Simulation summary

Q: What does r2SCAN give for Ca2Ni3Ga9 (C2/c)?
A: The resistivity times mean free path along worst axis is 40.4 ×10⁻¹⁶ Ω m².

Q: What does r2SCAN give for orthorhombic CaZn₁₀Al₂ (Fmmm)?
A: The resistivity times mean free path along worst axis is 20.0 ×10⁻¹⁶ Ω m².

Task: estimate the r2SCAN result for tetragonal La₄Ir₂Ge (I4̄2d).
Answer: resistivity times mean free path along worst axis 55.7 ×10⁻¹⁶ Ω m²

Task: estimate the r2SCAN result for tetragonal MgTi₂FeIr₂Ga₂ (P4̄m2).
Answer: resistivity times mean free path along worst axis 24.4 ×10⁻¹⁶ Ω m²

Q: What does r2SCAN give for rhombohedral Ti₃PtC (R3̄c)?
A: The resistivity times mean free path along worst axis is 30.2 ×10⁻¹⁶ Ω m².

Q: What does r2SCAN give for hexagonal Ce₂ScB₆C₃ (P6/mmm)?
A: The resistivity times mean free path along worst axis is 16.9 ×10⁻¹⁶ Ω m².

Q: What does r2SCAN give for ScMgZnAl (Pmmm)?
A: The resistivity times mean free path along worst axis is 20.5 ×10⁻¹⁶ Ω m².

Task: estimate the r2SCAN result for monoclinic KEu₂F₈ (C2/m).
Answer: resistivity times mean free path along worst axis 301 ×10⁻¹⁶ Ω m² and spin polarisation of current 100 %

Task: estimate the r2SCAN result for orthorhombic Cu₅Al (Amm2).
Answer: resistivity times mean free path along worst axis 13.0 ×10⁻¹⁶ Ω m²

Q: What does r2SCAN give for triclinic Mg₈Ga₃ (P1̄)?
A: The resistivity times mean free path along worst axis is 19.3 ×10⁻¹⁶ Ω m².

Q: What does r2SCAN give for tetragonal LaNiCuAl₂ (P4/nmm)?
A: The resistivity times mean free path along worst axis is 25.9 ×10⁻¹⁶ Ω m².

Task: estimate the r2SCAN result for tetragonal V₇Ga (I4/mmm).
Answer: resistivity times mean free path along worst axis 23.0 ×10⁻¹⁶ Ω m²

Q: What does r2SCAN give for Y2ZrGe2 (P4/mbm)?
A: The resistivity times mean free path along worst axis is 50.6 ×10⁻¹⁶ Ω m².

Q: What does r2SCAN give for orthorhombic PdAu₆In (Amm2)?
A: The resistivity times mean free path along worst axis is 12.9 ×10⁻¹⁶ Ω m².

Q: What does r2SCAN give for tetragonal Rh₂HfIn (I4/mmm)?
A: The resistivity times mean free path along worst axis is 65.3 ×10⁻¹⁶ Ω m².

Q: What does r2SCAN give for rhombohedral Sc₈CP₃S₃ (R3̄m)?
A: The resistivity times mean free path along worst axis is 24.6 ×10⁻¹⁶ Ω m².